First-principles data

We ran DFT-r2SCAN on TiPt2PdSi4 (space group Pm) (-3% isotropic strain within the (001) plane) and found that its lattice constant a is 5.388 Å, its lattice constant b is 3.417 Å, its lattice constant c is 6.409 Å, its density is 9.244 g/cm³, its mean distance to the nearest neighbour is 2.445 Å and its shortest distance from Si to its first shell of neighbours is 2.410 Å.
When a two-dimensional (2D) nanosheet of tungsten(IV) sulfide is calculated with DFT-PBEsol, the lattice constant a is 3.151 Å, the lattice constant b is 5.663 Å, the mean distance to the nearest neighbour is 2.408 Å and the height between the outermost atoms is 3.476 Å.